Calculated properties

Calculations on electrons in the conduction band of monoclinic K₆Si₂O₇ in P2₁/c with HSE06 + spin-orbit coupling yield a 300 K Seebeck coefficient when doped to 1e+18 carriers per cubic centimeter of -400 μV/K, a 300 K Seebeck coefficient when doped to 1e+19 carriers per cubic centimeter of -210 μV/K and a 300 K Seebeck coefficient when doped to 1e+20 carriers per cubic centimeter of -66 μV/K.

Calculations on rhombohedral LiScS₂ in R3̄m (T = 300 K) with r²SCAN yield a median vg of heat-carrying phonons along the direction of lowest κ of 2.3 km s⁻¹ and a median heat-carrier lifetime in the least thermally conductive direction of 6.8 ps.